At the r²SCAN with semicore states level, an O atom (bonded to 1 In, 1 Ga and 1 Zn at 1.82 to 2.12 Å) in melt-quenched amorphous InGaZnO4 (quench rate 3 K/ps) (defect-free, quenched sample 5) (remark: such values missed their lab check; a learned potential made the glass) shows a quadrupole coupling C_Q of ¹⁷O of 3.77 MHz.